{"compound": "Li4Co3Fe(PO4)4", "space_group": "Pm, no. 6", "system": "temperature: 300", "method": "Boltzmann equation in PET-OMat, on a structure that the potential relaxed and DFT didn't", "remark": "without scattering by spins", "lattice thermal conductivity along the b axis at 300 K from the Boltzmann transport equation with a machine-learning potential [W/(m K)]": 2.63, "MLIP-based BTE lattice thermal conductivity along c at 300 K [W/(m K)]": 1.91}
{"compound": "α-MnMoO4-type CrVO4", "system": "temperature: 300", "method": "Boltzmann equation in PET-OMat, on a structure that the potential relaxed and DFT didn't", "remark": "without scattering by spins", "lattice thermal conductivity along the b axis at 300 K from the Boltzmann transport equation with a machine-learning potential [W/(m K)]": 6.97, "MLIP-based BTE lattice thermal conductivity along c at 300 K [W/(m K)]": 7.84}